DFT results

rVV10 predicts that Bi2SSeI2 (space group Pm, no. 6) has a Voigt–Reuss–Hill shear modulus of 7.76 GPa, a modulus of elasticity (Hill average) of 20.47 GPa and a ν_VRH of 0.319. DFT-r2SCAN gives a sheet of Ta2NbMo2S10 (space group Cm) (1 layer) a WF of 6.04 eV. SevenNet-0 (machine-learned potential) predicts that O incorporated on the Cl sublattice (site 2 of 4) in gallium(I) tetrachloroaluminate (space group P21/c, no. 14) (1/16 substitution) (remark: doubtful: it includes the strain energy of another functional's geometry) has a ΔE_sub of -0.72 eV. GAM predicts that La incorporated on the Ca sublattice in Ca2Pt3CuGa4 (space group P-4m2, no. 115) (1/8 substitution) (remark: doubtful: it includes the strain energy of another functional's geometry) has a ΔE_sub of -0.82 eV. DFT (LDA) predicts that B incorporated on the Al sublattice in beta-aluminum titanate (space group Cmcm, no. 63) (1/12 substitution) (remark: doubtful: it includes the strain energy of another functional's geometry) has a ΔE_sub of 3.23 eV. DFT (LDA) gives the (110) surface of AgZn2Ga (space group P4/mmm) (7.2 Å film) (remark: doubtful: it includes the strain energy of another functional's geometry) an E_surf of 0.72 J/m^2. DFT-PBEsol predicts that a thin film exposing the (001) face of Y3Sc2 (t_film ≈ 8 Å, surface ∥ parent {11-21}_hex, La replacing the outermost Sc) has an average DOS within approximately ±0.2 eV of the Fermi level of 1.760 states/eV per atom. DFT-HSE06 gives the (010) surface of OsSbTe (space group P21/c) (9.8 Å film) (remark: doubtful: it includes the strain energy of another functional's geometry) an E_surf of 1.22 J/m^2. DFT-r2SCAN gives FePt12In3 (space group P4/mmm) an a of 3.989 angstrom and a c lattice constant of 15.89 angstrom. rev-vdW-DF2 predicts that a (100) film of Pt2Al (about 11 Å thick, with Au for the outermost Pt) has an average DOS within approximately ±0.2 eV of the Fermi level of 0.439 states/eV per atom. DFT-HSE06 predicts that Heusler MgPd2Sb (110) (6.8 Å slab) has a theoretical E_gap of 0.00 eV. rVV10 gives CuBiS2 (11-20) (space group R-3m, no. 166) (8.3 Å slab) (remark: doubtful: it includes the strain energy of another functional's geometry) an E_surf of 0.37 J/m^2. DFT-PBEsol gives NbNiAl2 (space group P4/mmm, no. 123) a volume of 14.0 A^3/atom. DFT-HSE06 predicts that CsLaTe2 (space group R3m, no. 160) has a theoretical E_gap of 2.36 eV. r²SCAN+SOC predicts that the (010) surface of PdPt3Ge2 (space group Pmc21) (15.2 Å film) has an average DOS within approximately ±0.2 eV of the Fermi level of 0.284 states/eV per atom. GAM gives a neutral Al monovacancy (site 2 of 10) in CoAl5 (space group P3m1, no. 156) (calculated in a cell of 48 atoms) an average DOS within approximately ±0.4 eV of the Fermi level of 0.503 states/eV per atom, a spin polarisation near the Fermi level of -25.82 %, a total spin magnetic moment of the cell of 7.32 Bohr magnetons and a largest single-site spin moment (m_max) of 1.301 Bohr magnetons. HISS predicts that Cd3Zn2Te3Se2 (space group Cm, no. 8) has a theoretical E_gap of 1.90 eV. r²SCAN+SOC predicts that Pt incorporated on the Pd sublattice (next to 4 Au and 8 Pd) in Pd5Au2Cu (space group I4/mmm, no. 139) (1/20 substitution) has an average DOS within approximately ±0.4 eV of the Fermi level of 0.949 states/eV per atom. PET-OMat-S (machine-learned potential) gives SrPdSb (11-20) (space group P63/mmc, no. 194) (4.5 Å slab) an E_surf of 0.68 J/m^2. evGW0@r²SCAN gives Zn incorporated on the Mg sublattice in magnesium aluminate spinel (1/8 substitution) a theoretical widest band gap in the vicinity of the Fermi level of 8.225 eV and a theoretical energy of the lowest unoccupied state relative to the highest occupied state of 8.225 eV. DFT-HSE06 gives Ti2MoC3 (001) (space group Pnma, no. 62) (4.6 Å slab) a theoretical E_gap of 0.00 eV. DFT-PBEsol gives orthorhombic Pt3Si a volume of 14.6 A^3/atom. MS-B86bl predicts that Ag substituting for Pd in MgPd2Au5 (space group Pbam) (1 in 8) (remark: doubtful: it includes the strain energy of another functional's geometry) has a ΔE_sub of 0.35 eV. PBEsol+DMFT predicts that Hg substituting for In in InCuFe2Se4 (space group I-42m) (1 in 4) has a max. long-lived d moment (PM state) of 3.846 Bohr magnetons and a largest instantaneous d-shell magnetic moment of 3.883 Bohr magnetons.